tetragonal CdFePa2O8 in I-4, no. 82 / r2SCAN meta-GGA / electrons per atom (filled shells, Pa 5f) 1.4 / band centre from the valence band top (filled shells, Pa 5f) -2.05 eV / electrons per atom (filled shells, O 2p) 4.7 / band centre from the valence band top (filled shells, O 2p) -2.35 eV